Calculated properties

3C-SiC [No. 216], Br substituting for C (Br<sub>C</sub>), defect charge of +3
functional: PBEsol (partly with r2SCAN force constants) + T-matrix
remark: not checked against measurements; the defect's scattering is probably a little low; a charged defect's resonance can depend on the cell's size; from a small supercell, whose images affect the defect strongly
lowest resonance frequency in phonon scattering from the phase shifts, including broad resonances: 4.7 THz